DFT results

Nb5Cr4Mn intermetallic (P4/mmm) / r2SCAN+SOC / orbital magnetic moment of manganese with spins along the a axis 0.009 μ_B
CoCu2Al3 intermetallic (P4/mmm) / r2SCAN+SOC / m_orb(Co) for M ∥ c 0.025 μ_B / orbital magnetic moment of cobalt with spins along the a axis 0.025 μ_B
niobium manganese arsenide NbMnAs (Pnma) / r2SCAN+SOC / Mn orbital magnetic moment (spin quantization axis along b) 0.042 μ_B / orbital magnetic moment of manganese with spins along the a axis 0.039 μ_B
sodium thallium gadolinium oxide Na2TlGdO4 (Fmmm) / r2SCAN+SOC / Gd orbital magnetic moment (spin quantization axis along b) 0.018 μ_B / orbital magnetic moment of gadolinium with spins along the a axis 0.017 μ_B
vanadium manganese silicide V2Mn3Si (Cmmm) / r2SCAN+SOC / orbital magnetic moment of silicon with spins along the a axis -0.002 μ_B / Si orbital magnetic moment (spin quantization axis along b) -0.002 μ_B
rubidium iron fluoride Rb3FeF6 (Fm-3m) / r2SCAN+SOC / Fe orbital moment for magnetization along [1 1 −1] 0.011 μ_B / Fe orbital moment for magnetization along [1 −1 0] 0.011 μ_B
scandium chromium aluminum silicide Sc3CrAl3Si2 (P-62m) / r2SCAN+SOC / orbital magnetic moment of scandium with spins along the a axis -0.002 μ_B / orbital magnetic moment of chromium with spins along the a axis -0.003 μ_B / m_orb(Sc) for M ∥ c -0.002 μ_B / m_orb(Cr) for M ∥ c -0.009 μ_B
Mn2Pd8As (P4/mmm) / r2SCAN+SOC / m_orb(Mn) for M ∥ c 0.014 μ_B / orbital magnetic moment of manganese with spins along the a axis 0.014 μ_B
Co4PdPt3 (C2/m) / r2SCAN+SOC / m_orb(Pd) for M ∥ [0.43 0 1] 0.009 μ_B / Pd orbital magnetic moment (spin quantization axis along b) -0.001 μ_B
FePt6In intermetallic (P4/mmm) / r2SCAN+SOC / orbital magnetic moment of iron with spins along the a axis 0.049 μ_B / Fe orbital magnetic moment (spin quantization axis along b) 0.064 μ_B
MnFe14Ir intermetallic (Cmmm) / r2SCAN+SOC / m_orb(Mn) for M ∥ c 0.012 μ_B / m_orb(Ir) for M ∥ c 0.045 μ_B / orbital magnetic moment of manganese with spins along the a axis -0.003 μ_B / orbital magnetic moment of iridium with spins along the a axis 0.059 μ_B
MnRh5 intermetallic (Amm2) / r2SCAN+SOC / Mn orbital moment for magnetization along [021] 0.027 μ_B / m_orb(Mn) for M ∥ [0 1 −0.08] 0.031 μ_B
Fe3Rh4In intermetallic (P4/mmm) / r2SCAN+SOC / m_orb(Rh) for M ∥ c 0.053 μ_B / orbital magnetic moment of rhodium with spins along the a axis 0.051 μ_B
LaMn2Si2B (P4/mmm) / r2SCAN+SOC / m_orb(La) for M ∥ c 0.004 μ_B / m_orb(Mn) for M ∥ c 0.009 μ_B / m_orb(B) for M ∥ c -0.003 μ_B / orbital magnetic moment of lanthanum with spins along the a axis -0.004 μ_B / orbital magnetic moment of manganese with spins along the a axis 0.013 μ_B / orbital magnetic moment of boron with spins along the a axis -0.002 μ_B
Mn2FeSnO6 (P1) / r2SCAN+SOC / m_orb(Fe) for M ∥ [1 0.93 0.61] 0.022 μ_B / m_orb(Fe) for M ∥ [−0.29 −0.27 1] 0.023 μ_B
lithium calcium manganese chloride LiCaMnCl5 (C2/c) / r2SCAN+SOC / m_orb(Mn) for M ∥ [1 0 0.31] 0.005 μ_B / Mn orbital magnetic moment (spin quantization axis along b) 0.004 μ_B